Calculations on Mg2PN3 in Cmc21 with r2SCAN yield a bulk modulus of 162 GPa.